First-principles data

formula  space group  case  functional  result
tetragonal BaNd2CuO5  #127  at 300 K  r²SCAN  lattice thermal conductivity along the a axis within a single 100 nm grain 2.9 W/m-K; κ_L along b in a single 100 nm grain 2.9 W/m-K; lattice thermal conductivity along the c axis within a single 100 nm grain 3.0 W/m-K
NaNiIO6  P312  at 600 K  r²SCAN  κ_L along a 8.4 W/m-K; b-direction phonon thermal conductivity k_ph 8.4 W/m-K; LTC along the c-axis 0.81 W/m-K
MgScCrS4  Imma  -  r2SCAN and PBEsol+U  highest polar LO phonon frequency 413 cm^-1
CoF3  C2/c  -  r2SCAN+U  dν/dP of the highest-wavenumber mode -0.8 cm-1/GPa; −∂ln ν/∂ln V for the topmost phonon mode -0.03; bulk modulus B 26 GPa
trigonal W2TeSe3  #156  -  r2SCAN and r2SCAN+rVV10  high-frequency dielectric constant 12.6; ionic permittivity 0.33; index of refraction (n) 3.55; double refraction 1.330; below-gap reflectance 0.314; α_el 24.8 Å³ per formula unit
SrCa5O6  C2/m  at 600 K  r²SCAN  lattice thermal conductivity along the a axis within a single 100 nm grain 3.3 W/m-K; κ_L along b in a single 100 nm grain 3.0 W/m-K; lattice thermal conductivity along the c axis within a single 100 nm grain 3.4 W/m-K
tetragonal GaOF  #92  at 600 K  r²SCAN  phononic part of the thermal conductivity 4.8 W/m-K; isotopically pure lattice thermal conductivity 4.8 W/m-K; lattice thermal conductivity of a polycrystal with 100 nm grains 3.8 W/m-K; phonon thermal diffusivity 1.4 mm²/s; heat capacity at constant volume (C_v) 3.44 MJ/(m³ K); heat-capacity-weighted anharmonic linewidth (% of frequency) 4.1
rhombohedral Bi2MgTe4  #166  -  r2SCAN+rVV10  mean phonon frequency ⟨ω⟩ for Bi atoms 71 cm^-1; mean phonon frequency ⟨ω⟩ for Mg atoms 172 cm^-1; mean phonon frequency ⟨ω⟩ for Te atoms 91 cm^-1